DFT results

Within scalar-relativistic LDA, a free pair of neutral neon and rubidium atoms (most stable electronic state found, E = 0 for the dissociated atoms) (remark: not checked against measurements) is found to have an interaction energy ΔE_int at 1.1 Å of 44.97 eV, an interaction energy ΔE_int at 1.2 Å of 31.51 eV, an interaction energy ΔE_int at 1.3 Å of 22.18 eV, an interaction energy ΔE_int at 1.4 Å of 15.49 eV, an interaction energy ΔE_int at 1.5 Å of 10.68 eV and an interaction energy ΔE_int at 1.6 Å of 7.262 eV.
Within HSE06 at r2SCAN's lattice, a nearest-neighbor W_{In}–C_{O} pair in c-In2O3 (charge +1, C1 symmetry, local vibrational mode: the highest of 2, mainly a stretch of W-C) (remark: its lab check passed, but had no case like this) is found to have a harm. freq. of 1024 cm^-1.
gaseous Ag(C2H4) (name: (ethylene)silver) was studied in ωB97X-D3(BJ), where its E_ZPE equals 1.424 eV, its lowest harmonic vibrational frequency equals 74 cm^-1 and its highest vibrational frequency in the harmonic approximation equals 3263 cm^-1.
the aqueous-phase hydrolysis of the Si-O linkage by water in the Si(OSiH3)2(OCH3)-OSiH3 cluster representing SiO2 (neat H₂O, associative path, 3 added explicit H₂O) was studied in ωB97M-V/SMD//B3LYP-D4 (remark: this method missed its lab check), where its ΔG‡(25 °C, largest rise from reactants or any earlier minimum) equals 84.3 kJ mol⁻¹ and its log10(k_Eyring/s⁻¹) per bond at 25 °C in pure water equals -2.0.
Within r2SCAN+rVV10, wurtzite-type Ga0.75Sc0.25N with aluminum substituted on 8.33% of the cation sites (unstressed, disorder represented by a single Ga32Sc12Al4N48 quasirandom cell) is found to have a mean Bader net atomic charge on gallium of 1.65 e, a mean Bader net atomic charge on aluminum of 2.49 e, a mean Bader net atomic charge on scandium of 1.89 e and a mean Bader net atomic charge on nitrogen of -1.78 e.
A C atom (bonded to 3 H and Si; one of 3 alike) of intact adsorbed SiMe3Cl on hydroxylated monoclinic HfO2(-111) surface (2.3 terminal OH/nm², 2.3 bridging OH/nm²) (θ = 0.76 nm⁻²) was studied in PBEsol ΔSCF on r2SCAN+rVV10 geometries (remark: not checked against measurements; at best metastable, as a reacted form is lower), where its C 1s binding energy shift relative to C bonded to 3 H and one Si in gas-phase SiMe3Cl equals -0.68 eV.
wurtzite AlN co-doped with Ga (8.33% of cation sites) and La (8.33% of cation sites) (unstressed, disorder represented by a single Al40Ga4La4N48 quasirandom cell) was studied in LDA (remark: the same calculation in r2SCAN+rVV10 missed its lab check), where its in-plane optical dielectric constant (perpendicular to c) equals 5.18 and its high-frequency relative permittivity ε∞ along c equals 5.28.
Within r2SCAN-D4//rev-vdW-DF2, solid Fe(C6H5O)(C5H5) (C6H5O has SMILES [O-]C=C1C=CC=C1) (molecular crystal, space group P212121, 4 formula units per primitive cell) (remark: the same calculation in rev-vdW-DF2 missed its lab check on differences between like compounds) is found to have a sublimation energy at 0 K without ZPE of 91.9 kJ mol⁻¹, a ΔH_sub(298 K) of 85.7 kJ mol⁻¹ and a D4 London dispersion contribution to the sublimation energy (no vibrations) of 50.7 kJ mol⁻¹.
the reaction H2* + Cl* → HCl* + H* on Al-terminated θ-CuAl2(001) precovered with 9.6 Cl per nm² (1.46 nm² surface supercell) was studied in optB88-vdW//rev-vdW-DF2 (remark: the same calculation in rev-vdW-DF2 missed its lab check on clean surfaces' barriers; the surface itself rearranges; the layer has a lower arrangement that the search missed; the barrier may be too high, as the path starts above the reactants' lowest state; may include a further rebuilding of the surface), where its reverse reaction barrier with respect to separately adsorbed products equals 0.92 eV.
Within r2SCAN+rVV10, the reaction Si-Si + H2 → Si-H + H-Si of one molecule with one Si-Si bond in amorphous hydrogenated silicon with 10 at.% hydrogen content (simulated as H12Si108) (at one 2.34 Å bond picked for a low transition state, with the attacked Si bonded to 4 Si, and the leaving Si to 4 Si at angles of 93°, 104° and 139° to the bond, in the product) (remark: a learned potential made the glass) is found to have an interatomic distance between the attacked and leaving silicon atoms of 3.12 angstrom, a separation between the Si under attack and the incoming molecule's attacking H of 1.50 angstrom, an interatomic distance between the reacting molecule's attacking H and the migrating H of 2.28 angstrom and a leaving Si–transferred H separation of 1.49 angstrom.
Within HSE06+rVV10 on r2SCAN+rVV10 geometries, one Co atom on free-standing monolayer h-BN with a 21.8° tilt boundary of pentagons and heptagons, with N-N bonds (remark: not checked against measurements; the highest hop lies on one face, not in the crossing) is found to have an Ea for penetration of the sheet from above, from the landing site of 1.43 eV and a crossing barrier from the lower face to the upper face, with the landed adatom as initial state of 1.98 eV.
An unsupported (100) film with a thickness of 0.66 nm, made of CoSi (P2_13) (thickness: 12 atomic layers, both terminations: Co/Si, cut 0.87 Å above the next Co/Si layer, top-face adsorbate: H (ordered, 5.2 atoms/nm²), T: 300 K, current: in-plane <100> axis of higher conductance) was studied in r²SCAN (remark: not checked against measurements; magnetic here, unlike the bulk, perhaps spuriously), where its width-normalised Sharvin conductance GSh/W equals 2.35 G₀/nm, its conductance per unit cross-section in the ballistic limit equals 0.277 ×10¹⁵ S/m², its (G_bal/A)/(G_bal/A)_bulk equals 4.22, its electrical conductivity normalized to the bulk value for the same constant relaxation time equals 7.09 and its majority-spin fraction of the ballistic conductance equals 66 %.